Simulation summary

Within hybrid DFT (HSE06), the (110) surface of Heusler HfNi2Al (Fm-3m) (8.5 Å film) is found to have a DOS within ~0.2 eV of EF of 0.378 states/eV per atom.